cubic CsB3H3 [Fm-3m], neutral boron vacancy defect, 28-atom host supercell by DD-r2SCANH (remark: doubtful) → calculated widest gap in the density of states around E_F 3.263 eV